PBEsol run on (110) Nb5Se4 surface (I4/m, #87), 7.0 Å film (remark: doubtful: the average over energy may be far from the value at the Fermi level itself, and can even change the other way) finished: density of states within about 0.2 eV of the Fermi level = 0.718 states/eV per atom
MACE-MPA-0 (machine-learned potential) run on Nb4VC5 (C2/m), S substituting for C (next to 4 Nb and 2 V), 1 in 15 finished: substitution energy = -0.24 eV